DFT results

separation of gas-phase Pd(O2CH) into neutral Pd and O2CH fragments | B2GP-PLYP-D3(BJ)//ωB97X-D3(BJ) (remark: not checked against measurements) | BDE(0 K) 3.03 eV